Simulation summary

Ta$_{7}$Fe (No. 139) was studied in DFT-LDA, where its density of states N(E) averaged over approximately E$_{F}$ ± 0.2 eV equals 0.923 states/eV per atom. ScAgNiGa (No. 216) was studied in TM, where its computed band gap equals 0.00 eV.